r2SCAN+U+rVV10 predicts that cryolite-type CuNa3F6 has a formation energy per atom of -2.51 eV/atom.

HSE06 predicts that triclinic LiHC2O2 (P-1) has a theoretical smallest direct gap of 4.52 eV.

r2SCAN0 predicts that Sc8TiSi7O28 (Cm) (no spin) has a mean atomic volume of 11.5 A^3/atom.

r2SCAN gives the (201) facet of orthorhombic Pd2YSi (Pnma) a specific surface energy of 1.45 J/m^2.

r2SCAN gives the (111) surface of Ca3Pt2Ga2 (Pbcm) a work function Φ of 2.86 eV.

r2SCAN gives the (10-2) facet of monoclinic Co2Tb4C3 (P2/m) a specific surface energy of 1.46 J/m^2.

r2SCAN predicts that FeNi4 (Cmmm) has an area-weighted mean surface energy from the Wulff construction of 2.359 J/m^2, an ECS flatness of 1.02, an elongation of the crystal's equilibrium form of 1, an equilibrium morphology sphericity of 0.93 and a formation energy at a particle size of 5 nm of 0.102 eV/atom.

r2SCAN gives MgS2O7 (P-1) a mean atomic volume of 13.4 A^3/atom.